Crystal & Space group & Functional & Remark & Result \\
\hline
Hf1 Nb4 Ta4 Zr3 & #8 & PET-OMat-S (machine-learned potential) & - & G_VRH 32.73 GPa; E_VRH 90.91 GPa; largest normal-mode wavenumber at the simulation cell's Brillouin-zone center 192.6 cm⁻¹; ΔE_mix vs. P3m1 HfTaNb and P3m1 ZrTaNb 0.124 meV atom⁻¹; Poisson's ratio (Voigt–Reuss–Hill average) 0.389; aggregate compressional wave velocity VP 4.062 km/s \\
Ir2Rh7 & P-31m & PET-OMat-S (machine-learned potential) & - & G_VRH 156.8 GPa; E_VRH 392.6 GPa; elastic stiffness coefficient c11 494.9 GPa; elastic stiffness coefficient c12 161.0 GPa; elastic stiffness coefficient c13 137.2 GPa; elastic stiffness coefficient c33 514.1 GPa \\
Ag1 Al15 Ni2 Ti3 & #8 & EAM (force field) & doubtful: it relaxed to a cell whose proportions differ from the given one's by over 8% & G_VRH 27.76 GPa; E_VRH 74.27 GPa; largest normal-mode wavenumber at the simulation cell's Brillouin-zone center 289.8 cm⁻¹; ΔE_mix vs. R3m TiNiAl5 and R3m TiAgAl5 3.805 meV atom⁻¹; Poisson's ratio (Voigt–Reuss–Hill average) 0.338; aggregate compressional wave velocity VP 5.514 km/s \\
Ba2 Ca1 O1 P2 Sr1 & #71 & optB88-vdW & - & G_VRH 33.48 GPa; E_VRH 82.78 GPa; ΔE_mix vs. I4/mmm Ba2Sr2P2O and I4/mmm Ba2Ca2P2O 11.20 meV atom⁻¹; Poisson's ratio (Voigt–Reuss–Hill average) 0.236; aggregate compressional wave velocity VP 4.816 km/s; transverse sound velocity vt of the polycrystalline aggregate 2.830 km/s \\